Computed values

| compound | symmetry | theory | formation energy per atom [eV/atom] |
|---|---|---|---|
| LiYO2 | P4/nmm, No. 129 | MACE-MPA-0+D3(BJ) (machine-learned potential) | -2.95 |